Calculations on Zn on Si's site in β-Si3N4 (P63/m) (charge 0, spin 1, about Cs symmetry, nucleus: N with 2 Si at 1.74 to 1.75 Å and 1 Zn at 1.95 Å, with the most spin) with HSE06 hybrid DFT yield an isotropic ¹⁴N hyperfine coupling a of 13.6 MHz, an axial ¹⁴N hyperfine coupling b (A∥ = a + 2b) of 17.8 MHz, a quadrupole coupling eQVzz/h of ¹⁴N of 4.34 MHz, a field-gradient asymmetry η of 0.49, a net spin on the atom (in its Voronoi cell) of 0.737 electrons and a net s spin on the atom (in its PAW sphere) of 0.019 electrons.